First-principles data

Compound & Space group & System & Theory & Remark & Result \\
\hline
Si2Ti & P6222 & C40 structure, in tension along [2-1-10], other stresses relaxed & GGA-PBEsol & the same calculation in r2SCAN missed its lab check & ideal tensile strength (first peak of the true stress) 26.7 GPa \\
AlAs & F-43m & under a constant hydrostatic tension of 2 GPa, in tension along [100], other stresses relaxed, stress and strain counted from the hydrostatic state & GGA-PBEsol & not checked against measurements & ideal tensile strength (first peak of the true stress) 20.8 GPa; engineering tensile strain at the peak stress 32.5 % \\
Σ13 (320)[001] symmetric tilt grain boundary in fcc Cu & - & pulled along its normal at 0 K with the lateral lattice held, 50-site bicrystal 3.6 Å across at its narrowest with boundaries 13 Å apart, 450 eV cutoff & r²SCAN & not checked against measurements; usually a few % past an instability & ideal tensile strength (the highest normal stress) 15.6 GPa \\
GeTe & R3m & polar rhombohedral structure, in tension along [10-11], other stresses relaxed & GGA-PBEsol & the same calculation in r2SCAN missed its lab check; the functionals may not fail in the same way & ideal tensile strength (first peak of the true stress) 3.37 GPa \\
P & Cmce & black-phosphorus-type structure, axes a < c < b, in tension along [001], other stresses relaxed & rev-vdW-DF2 & the same calculation in r2SCAN+rVV10 missed its lab check & ideal tensile strength (first peak of the true stress) 7.45 GPa \\
GaSb & F-43m & in tension along [111], other stresses relaxed & GGA-PBEsol & the same calculation in r2SCAN missed its lab check; in r2SCAN an instability sets in before the peak & ideal tensile strength (first peak of the true stress) 9.87 GPa \\
OSn & P4/nmm & litharge structure, in tension along [001], other stresses relaxed & rev-vdW-DF2 & the same calculation in r2SCAN+rVV10 missed its lab check & ideal tensile strength (first peak of the true stress) 1.67 GPa \\